DFT results

Calculations on an isolated neutral P–S atom pair (lowest state found, a positive value means S is the positive end of the dipole) with scalar-relativistic r2SCAN yield a dipole moment with the atoms 0.4 Å apart of -0.80 D, a dipole moment with the atoms 0.45 Å apart of -0.25 D, a dipole moment with the atoms 0.5 Å apart of -0.24 D, a dipole moment with the atoms 0.6 Å apart of 0.33 D, a dipole moment with the atoms 0.7 Å apart of 0.46 D and a dipole moment with the atoms 0.8 Å apart of 0.56 D. With ωB97M-V without VV10//ωB97X-D3(BJ), we obtain for gaseous WO2H(OiPr) (name: hydrido(isopropoxo)dioxotungsten) a permanent dipole moment (PDM) of 4.73 D. With ωB97M-V without VV10//ωB97X-D3(BJ), we obtain for gaseous SnF(dmamp) (name: (1-dimethylamino-2-methyl-2-propoxo)fluorotin) a permanent dipole moment (PDM) of 4.54 D. Calculations on gaseous Ga2(mmp)2(Me)4 (from the crystal with space group P21/c, 2 formula units per primitive cell, hypothetical packing copied from the In analogue) with rev-vdW-DF2 yield a magnitude of the molecular dipole of 0.00 D, a harmonic frequency of the softest vibrational mode of 30 1/cm, a Ga-O bond length (avg.) of 2.001 Å and a Ga-C bond length (avg.) of 1.974 Å. With scalar-relativistic r2SCAN, we obtain for an isolated pair of neutral Zr and Tc atoms (lowest electronic state found, positive if the Tc end is positive) a dipole moment with the atoms 0.7 Å apart of -2.58 D, a dipole moment with the atoms 0.8 Å apart of -1.28 D, a dipole moment with the atoms 0.9 Å apart of -1.19 D, a dipole moment with the atoms 1 Å apart of -1.74 D, a dipole moment with the atoms 1.1 Å apart of -2.21 D and a dipole moment with the atoms 1.2 Å apart of -2.40 D. With scalar-relativistic r2SCAN, we obtain for an isolated neutral Ge–Cs atom pair (lowest state found, a positive value means Cs is the positive end of the dipole) a dipole moment with the atoms 1.3 Å apart of 4.37 D, a dipole moment with the atoms 1.4 Å apart of 4.67 D, a dipole moment with the atoms 1.5 Å apart of 4.95 D, a dipole moment with the atoms 1.6 Å apart of 5.19 D, a dipole moment with the atoms 1.8 Å apart of 5.60 D and a dipole moment with the atoms 2 Å apart of 5.96 D. Calculations on an isolated neutral Mn–Ba atom pair (lowest state found, a positive value means Ba is the positive end of the dipole) with scalar-relativistic r2SCAN yield a dipole moment with the atoms 1.3 Å apart of 0.34 D, a dipole moment with the atoms 1.4 Å apart of 0.45 D, a dipole moment with the atoms 1.5 Å apart of 0.62 D, a dipole moment with the atoms 1.6 Å apart of 0.95 D, a dipole moment with the atoms 1.8 Å apart of 5.35 D and a dipole moment with the atoms 2 Å apart of 5.60 D. Calculations on gaseous TaF3 (name: tantalum trifluoride) with ωB97M-V without VV10//ωB97X-D3(BJ) yield a permanent dipole moment (PDM) of 0.00 D. Calculations on gaseous OsI3 (name: osmium triiodide) with ωB97M-V without VV10//ωB97X-D3(BJ) yield a permanent dipole moment (PDM) of 0.26 D. With ωB97M-V without VV10//ωB97X-D3(BJ), we obtain for gaseous BrF (name: bromine monofluoride) a permanent dipole moment (PDM) of 1.44 D. Calculations on gaseous GeOCl (name: chlorooxogermanium) with ωB97M-V without VV10//ωB97X-D3(BJ) yield a permanent dipole moment (PDM) of 2.61 D. Calculations on gaseous AgCl(NH3) (name: amminechlorosilver) with ωB97M-V without VV10//ωB97X-D3(BJ) yield a permanent dipole moment (PDM) of 9.75 D. With ωB97M-V without VV10//ωB97X-D3(BJ), we obtain for gaseous WH3 (name: tungsten trihydride) a permanent dipole moment (PDM) of 1.66 D. With ωB97M-V without VV10//ωB97X-D3(BJ), we obtain for gaseous SiH(NMe2) (name: (dimethylamido)hydridosilicon) a permanent dipole moment (PDM) of 2.07 D. Calculations on gaseous GaCl(OMe) (name: chloro(methoxo)gallium) with ωB97M-V without VV10//ωB97X-D3(BJ) yield a permanent dipole moment (PDM) of 3.00 D. With scalar-relativistic r2SCAN, we obtain for an isolated neutral Br–Cd atom pair (lowest state found, a positive value means Cd is the positive end of the dipole) a dipole moment with the atoms 2.2 Å apart of 1.91 D and a dipole moment with the atoms 2.4 Å apart of 2.79 D.